According to HSE06 ΔSCF on r2SCAN geometries, an O atom (neighbours Zn at 1.90 Å (which has 3 O), Zn at 2.00 Å (4 O), In at 2.17 Å (5 O); 2.03 Å from the defect) at an O vacancy (charge +2; the missing O was bonded to 1 In and 3 Zn; nearest metals Zn at 2.2 Å, In at 2.2 Å, Zn at 2.4 Å, Zn at 2.5 Å and Zn at 3.3 Å) in glassy InGaZnO4 (remark: not checked against measurements; a learned potential made the glass; without the cell's charged background, about 0.2 eV higher per unit of positive charge) has a XPS chemical shift ΔE_b of the O 1s level relative to its mean in the defect-free film of 0.24 eV.
At the r2SCAN level, Pd at the Σ9 symmetric tilt grain boundary with [1-10] tilt axis and (221) habit plane in fcc Cu (one solute per 0.77 nm² of boundary area) (remark: not checked against measurements) shows a solute segregation energy at the fracture surface, lowest-energy site of both surfaces, relative to a substitutional site in bulk Cu (negative means attraction to the surface) of -0.14 eV.
According to optB88-vdW//r2SCAN+rVV10, the reaction Ru(dmbd)(CO)3 → Ru(dmbd)(CO)2* + CO* (Ru(dmbd)(CO)3 = tricarbonyl(2,3-dimethylbutadiene)ruthenium) at a full inhibitor layer of acetic acid (bound by AcOH → C2H3O2* + ½ H2; 5.6 per nm²) on TiN(100) (clean surface) (surface cell area 1.78 nm²) (remark: not checked against measurements; from a constrained structure, not a true saddle; its electronic state is in doubt) has a barrier height measured from the adsorbed state of 3.35 eV.
At the scalar-relativistic r2SCAN level, a free pair of neutral boron and krypton atoms (interaction energy as a fraction of the bare internuclear repulsion, lowest state identified) (remark: not checked against measurements) shows a screening function of the repulsive pair potential at 2.6 Å of 0.000101, a screening function of the repulsive pair potential at 2.8 Å of 3.18e-05 and a screening function of the repulsive pair potential at 3 Å of -4.01e-06.